First-principles data

Ba4NpZr3O12 in Im-3m, #229 by r²SCAN -> ΔE to next VB (same spin) 0.00 eV
K2ReCl5F in I4mm, #107 by r²SCAN+rVV10 -> ΔE to next VB (same spin) 0.16 eV
TlFeVSe3 in P2_1/m, #11 by r²SCAN -> ΔE to next VB (same spin) 0.02 eV
RbRa2Fe2F9 in P1 by r²SCAN+U -> ΔE to next VB (same spin) 1.76 eV, absolute energy difference between the majority- and minority-spin VBMs 0.06 eV